Computed values

- LaAuCu2 intermetallic (space group R3m): SevenNet-l3i5 (machine-learned potential) mean atomic volume 20.5 Å3/atom
- sodium lithium yttrium phosphide (NaLi2YP2) (space group P-3m1): DFT-PBEsol elastic stiffness c13 22.87 GPa, elastic stiffness c33 54.07 GPa, elastic stiffness c44 54.72 GPa, Poisson's ratio (Voigt–Reuss–Hill average) 0.132, speed of sound (longitudinal, polycrystalline) 6.059 km s⁻¹, polycrystalline shear wave velocity 3.946 km s⁻¹